According to hybrid DFT (HSE06), the fluorine interstitial in alpha-gallium nitride (charge 0, spin 1/2, about Cs symmetry, nucleus: Ga with 4 N at 1.95 Å, 1.95 Å from the atom with the most spin, mean of 2 alike) (remark: this charge is never the stable one) has a quadrupole coupling eQVzz/h of ⁶⁹Ga of 18.2 MHz, a field-gradient asymmetry η of 0.68, a net spin on the atom (in its Voronoi cell) of -0.007 electrons, a net s spin on the atom (in its PAW sphere) of -0.004 electrons, a net p spin on the atom (in its PAW sphere) of -0.009 electrons and a net d spin on the atom (in its PAW sphere) of 0.004 electrons.